{"compound": "CoSbTe", "space_group": "P213, #198", "method": "vdW-DF3-opt1", "calculated VBM–CBM gap [eV]": 0.30}
{"compound": "Ag2MgGeSe2Te2", "space_group": "C2, #5", "system": "at the lattice parameters of Ag2CdGeSe2Te2", "method": "GW (G₀W₀@r²SCAN)", "calculated VBM–CBM gap [eV]": 1.02}
{"compound": "InS", "space_group": "Pnnm", "system": "-1% biaxial strain in the (100) plane", "method": "RS-DDH", "calculated VBM–CBM gap [eV]": 2.32, "experimental value": "unstrained InS (orthorhombic, Pnnm): band gap 1.9 eV"}
{"compound": "BaCaZnSb2", "space_group": "Cmc21, #36", "method": "SCAN", "calculated VBM–CBM gap [eV]": 0.30}
{"compound": "BiSbSe3", "space_group": "P21/m, #11", "method": "CAM-B3LYP", "calculated VBM–CBM gap [eV]": 3.32}
{"compound": "GeSi3", "space_group": "C2/m, #12", "method": "PBEsol", "calculated VBM–CBM gap [eV]": 0.42}
{"compound": "KSnP", "space_group": "R3m, #160", "method": "GW (G₀W₀@PBE)", "calculated VBM–CBM gap [eV]": 1.45}
{"compound": "TiNbN2", "space_group": "Pmma", "method": "PBEsol", "calculated VBM–CBM gap [eV]": 0.00}
{"compound": "Sc2Pd2Zn", "space_group": "Immm, #71", "method": "HSE06", "calculated VBM–CBM gap [eV]": 0.00}
{"compound": "Al2In2PAsSb2", "space_group": "Cm, #8", "system": "under uniaxial strain of -1.5% in the [100] direction, other dimensions fixed", "method": "r2SCAN", "calculated VBM–CBM gap [eV]": 0.23}
{"compound": "YAgS2", "space_group": "C2, #5", "system": "at the lattice parameters of ScAgS2", "method": "HSE06", "calculated VBM–CBM gap [eV]": 1.75}
{"compound": "SrVNO2", "space_group": "Ima2, #46", "method": "PBEsol", "calculated VBM–CBM gap [eV]": 0.00}
{"compound": "Fr2Ga2Sb2O", "space_group": "C2/m, #12", "method": "r²SCANh", "calculated VBM–CBM gap [eV]": 0.95}
{"compound": "GaGeSb", "space_group": "P-3m1", "method": "HSE06", "calculated VBM–CBM gap [eV]": 0.00}
{"compound": "CdZn2Se2S", "space_group": "Cc, #9", "method": "HSE06", "calculated VBM–CBM gap [eV]": 2.20}
{"compound": "NiB4", "space_group": "R-3m, #166", "system": "(0001) in-plane biaxial strain of +1%", "method": "PBEsol+DMFT", "calculated VBM–CBM gap [eV]": 0.00}
{"compound": "BaAg2Te2", "space_group": "P-3m1, #164", "method": "r²SCANh", "calculated VBM–CBM gap [eV]": 1.93}
{"compound": "NaGaO2", "space_group": "R-3m, #166", "system": "(0001) in-plane biaxial strain of +2%", "method": "DD-RSH-CAM", "calculated VBM–CBM gap [eV]": 6.55}
{"compound": "B20 CrGe", "space_group": "P213, #198", "method": "PBEsol+DMFT", "calculated VBM–CBM gap [eV]": 0.00}
{"compound": "Ca5B3O9F", "space_group": "Cm", "system": "at 4 GPa", "method": "r2SCAN", "calculated VBM–CBM gap [eV]": 5.12}
{"compound": "Cd2Hg2SeS2Te", "space_group": "Pm, #6", "system": "uniaxial strain ε = -1% along [010]", "method": "Hartree-Fock", "calculated VBM–CBM gap [eV]": 6.03}
{"compound": "Ti4V", "space_group": "I4/m, #87", "method": "HSE06", "calculated VBM–CBM gap [eV]": 0.00}
{"compound": "Ti3Zn2Al", "space_group": "P4/mmm", "method": "LAK", "calculated VBM–CBM gap [eV]": 0.00}
{"compound": "laitakarite (Bi4Se3)", "space_group": "R-3m", "system": "+1% biaxial strain in the (0001) plane", "method": "LDA (VWN)", "calculated VBM–CBM gap [eV]": 0.00}
{"compound": "CuBiS2", "space_group": "Pnma, #62", "system": "uniaxial strain ε = -2.4% along [001]", "method": "sX-LDA", "calculated VBM–CBM gap [eV]": 1.27, "experimental value": "unstrained CuBiS2 (Pnma): band gap 1.65 eV (approximate value)"}
{"compound": "MnCo2Pd", "space_group": "P4mm, #99", "system": "P = 6 GPa", "method": "PBEsol+SOC", "calculated VBM–CBM gap [eV]": 0.00}
{"compound": "NbMoRhAl5", "space_group": "Pmm2", "method": "PBEsol", "calculated VBM–CBM gap [eV]": 0.00}
{"compound": "GaP", "space_group": "P63/mmc, #194", "method": "HSE06", "calculated VBM–CBM gap [eV]": 0.00, "experimental value": "GaP (F-43m): band gap 2.24 eV (p-type)"}
{"compound": "Te4Sb3AsCl4", "space_group": "Cm, #8", "system": "(001) in-plane biaxial strain of -3%", "method": "DD-RSH-CAM", "calculated VBM–CBM gap [eV]": 1.07}
{"compound": "Cd2HgZn3Se6", "space_group": "P3m1, #156", "method": "PBEsol", "calculated VBM–CBM gap [eV]": 0.21}
{"compound": "V6C3N2", "space_group": "C2/m", "system": "on the lattice of Ti6C3N2", "method": "r²SCAN+SOC", "calculated VBM–CBM gap [eV]": 0.00}
{"compound": "Ba5P4", "space_group": "Cmce, #64", "system": "(001) in-plane biaxial strain of +3%", "method": "vdW-DF2", "calculated VBM–CBM gap [eV]": 0.84}